We ran r2SCAN+rVV10 on one F atom on free-standing graphene with a divacancy whose 4 rim atoms each carry one H (at its landing spot on the sheet) and found that its highest harmonic vibrational frequency of the guest (sheet fixed) is 572 1/cm, its 2nd highest harmonic vibrational frequency of the guest (sheet fixed) is 251 1/cm and its 3rd largest harmonic wavenumber from the guest-only partial Hessian (sheet fixed) is 244 1/cm.